Simulation summary

| Formula | Symmetry | Case | Functional | Remark | Vacancy trapping energy of interstitial oxygen neglecting zero-point energy (positive when trapping is favorable) [eV] | Vacancy trapping energy of interstitial oxygen with zero-point correction (positive when trapping is favorable) [eV] |
|---|---|---|---|---|---|---|
| CoSi$_2$ | Fm-3m | V_Co–O complex, oxygen with 2 Si in its first coordination shell | r2SCAN meta-GGA | not checked against measurements | 1.23 | 1.23 |